Simulation summary

Formula & Space group & System & Functional & Density of states within about 0.4 eV of the Fermi energy [states/eV per atom] \\
\hline
monoclinic Ca$_{3}$MgPd$_{8}$ & Cm & neutral Pd vacancy (site 4 of 4), cell size N$_{atoms}$ = 36 & rev-vdW-DF2 & 0.537 \\